DFT results

wolframite InTaO4 (P2/c)
functional: vdW-DF3-opt2
shear modulus (isotropic average): 70.5 GPa
aggregate Young's modulus: 187 GPa
isotropic Poisson's ratio: 0.324
elastic stiffness coefficient c11: 250 GPa
elastic stiffness coefficient c12: 148 GPa
elastic stiffness coefficient c13: 145 GPa